Simulation summary

- Ge₂Sb₂Te₅ (No. 8), biaxial ε_∥ = +1%, (001) plane: DFT-PBE mean in-plane stress, positive in tension 0.772 GPa
- SrBa₃Si₈ (No. 155), biaxial ε_∥ = +0.8%, (112̄0) plane: PET-OMat-S (machine-learned potential) volume 25.6 Å³ per atom
- In₃SbSeTe₅ (No. 8): PET-OMAD-S (machine-learned potential) bulk modulus 35 GPa
- PdCoSbAs (No. 25), biaxial ε_∥ = +1.2%, (001) plane: DFT-r2SCAN energy relative to the unstrained cell 2.723 meV/atom, mean in-plane stress, positive in tension 1.977 GPa